Simulation summary

| Crystal | Symmetry | Functional | Formation energy per atom [eV/atom] |
|---|---|---|---|
| magnesium cadmium zinc sulfide (MgCdZn₂S₄) | I4̄2m, no. 121 | r2SCAN meta-GGA | -1.1 |